GGA-PBEsol run on t-HfO2:Ba (P42/nmc) with 3.12% Ba on the cation sublattice and 1.56% charge-compensating V_O on the O sublattice, clamped to the polar phase's (001) plane at -1% biaxial strain, in its own lowest orientation, one quasi-random Hf31BaO63 cell (remark: not checked against measurements; the tetragonal cell is distorted, and is tetragonal only on average) finished: average ion-clamped dielectric constant ε∞ = 5.15